* K2SeO3 [P-3]: derived from HSE06, and from the study of self-trapping (r²SCAN+rVV10, with the carrier's self-interaction removed), with any spin-orbit correction calculated band gap (including any spin-orbit correction) minus the self-trapped hole level depth 3.78 eV